DFT results

| Compound | System | Functional | Remark | Length of the breaking N-N bond at the TS [angstrom] | Imaginary frequency of the transition state (magnitude, rigid slab) [cm-1] | q_Bader(ads) at the TS [e] | Zero-point energy correction to the forward activation energy [eV] |
|---|---|---|---|---|---|---|---|
| (CH3)2NNH2* → N(CH3)2* + NH2* step on acac-precovered Ir(111) (3.1 acac nm⁻²) | 1.61 nm² cell, acac: acetylacetonate | rev-vdW-DF2 | the layer has a lower arrangement that the search missed; the layer rearranges into a higher form than its reference, and a lower one may exist; the search may have missed a lower arrangement of the layer | 1.85 | 312 | 0.01 | -0.02 |
| bond cleavage in N2O* yielding NO* and N* on the (110) facet of Mo after preadsorption of 2.3 C5H4Et per nm² | periodic surface cell of 1.75 square nanometres | rev-vdW-DF2 | - | 1.89 | 279 | -1.83 | -0.04 |